formula & symmetry & case & functional & result & experiment \\
\hline
Cu$_{2}$AuCl$_{3}$ & Cmc2$_{1}$, #36 & - & PBEsol & a 3.829 Å; unit-cell edge length b 21.10 Å; c 5.796 Å; density ρ 6.104 g/cc; average nearest-neighbor distance ⟨d$_{NN}$⟩ 2.293 Å & - \\
Zn$_{4}$HgS$_{3}$Se$_{2}$ & Cm, #8 & - & PBEsol & a 6.782 Å; unit-cell edge length b 3.915 Å; c 16.43 Å; density ρ 5.506 g/cc; average nearest-neighbor distance ⟨d$_{NN}$⟩ 2.371 Å; lattice angle β of the conventional cell 97.93 degrees & - \\
Sc$_{2}$AlN$_{3}$ & C2/m, #12 & ordered, space group C2/m, 50% unlike pairs & r²SCAN & a 16.04 Å; unit-cell edge length b 3.089 Å; c 5.384 Å; density ρ 4.190 g/cc; average nearest-neighbor distance ⟨d$_{NN}$⟩ 2.132 Å; lattice angle β of the conventional cell 109.2 degrees & - \\
ordered Mg$_{0.6}$Zn$_{0.4}$O & R$\bar{3}$m, #166 & - & PBE & a 3.035 Å; c 37.00 Å; density ρ 4.790 g/cc; average nearest-neighbor distance ⟨d$_{NN}$⟩ 2.132 Å & - \\
ordered MoSe$_{0.5}$Te$_{1.5}$ & P3m1, #156 & +0.8% [0001] uniaxial strain & rev-vdW-DF2 & a 3.474 Å; c 13.90 Å; density ρ 7.471 g/cc; average nearest-neighbor distance ⟨d$_{NN}$⟩ 2.672 Å; shortest Se nearest-neighbour distance 2.569 Å; longest Se bond length in the first coordination shell 2.569 Å & - \\
GaIn$_{4}$PSb$_{4}$ & Cm, #8 & -2% (010) biaxial strain & PBE & a 14.74 Å; unit-cell edge length b 4.605 Å; c 10.88 Å; density ρ 5.429 g/cc; average nearest-neighbor distance ⟨d$_{NN}$⟩ 2.665 Å; shortest Sb nearest-neighbour distance 2.653 Å & - \\
NbZr$_{2}$HfO$_{8}$ & P$\bar{4}$m2, #115 & under 12 GPa pressure & PBEsol & a 3.513 Å; c 9.959 Å; density ρ 7.862 g/cc; average nearest-neighbor distance ⟨d$_{NN}$⟩ 2.060 Å; shortest Zr nearest-neighbour distance 2.067 Å; longest Zr bond length in the first coordination shell 2.068 Å & - \\
NbZrSr$_{2}$O$_{6}$ & P4/mmm, #123 & under 3 GPa pressure & PBEsol & a 4.051 Å; c 8.119 Å; density ρ 5.674 g/cc; average nearest-neighbor distance ⟨d$_{NN}$⟩ 2.181 Å; shortest Zr nearest-neighbour distance 2.026 Å; longest Zr bond length in the first coordination shell 2.071 Å & - \\
ordered Sn$_{0.75}$Ge$_{0.25}$O & Cm, #8 & +2% [001] uniaxial strain & rev-vdW-DF2 & a 5.349 Å; unit-cell edge length b 5.349 Å; c 9.650 Å; density ρ 5.926 g/cc; average nearest-neighbor distance ⟨d$_{NN}$⟩ 2.191 Å; shortest O nearest-neighbour distance 2.125 Å & - \\
NbTiVO$_{6}$ & Cm, #8 & +1.5% (001) biaxial strain & PBE & a 14.74 Å; unit-cell edge length b 3.067 Å; c 4.726 Å; density ρ 4.474 g/cc; average nearest-neighbor distance ⟨d$_{NN}$⟩ 1.952 Å; shortest O nearest-neighbour distance 1.864 Å & - \\
epsilon-FeSi & P213 & at 4 GPa & PBE & a 4.438 Å; density ρ 6.378 g/cc; average nearest-neighbor distance ⟨d$_{NN}$⟩ 2.276 Å; shortest Si nearest-neighbour distance 2.276 Å; longest Si bond length in the first coordination shell 2.751 Å; ΔV/V$_{0}$ -1.742 % & FeSi (P213) at ambient pressure: density = 6.1 g/cm³ (300 K); FeSi (fersilicite, P213) at ambient pressure: a = 4.48 Å \\
ordered Mg$_{0.5}$Zn$_{0.5}$O & P4/mmm, #123 & +1.5% [110] uniaxial strain & PBEsol & a 3.020 Å; c 4.220 Å; density ρ 5.252 g/cc; average nearest-neighbor distance ⟨d$_{NN}$⟩ 2.110 Å; shortest Zn nearest-neighbour distance 2.110 Å; longest Zn bond length in the first coordination shell 2.156 Å & - \\